Calculated properties

PBEsol predicts that Ni9AlSn2 (P4/mmm) (on the lattice of Pt9AlSn2) has a magnetic moment of 0.08 μB per atom.

PBEsol gives SrCaIrGaO6 (Cm) (-2% uniaxial strain along [001]) a magnetic moment of 0.17 μB per atom.

v2-sregTM predicts that Sc2MnCuGa4 (Amm2, #38) has a magnetic moment of 0.32 μB per atom.

LDA predicts that MnPd2In (I4/mmm) has a magnetic moment of 1.00 μB per atom.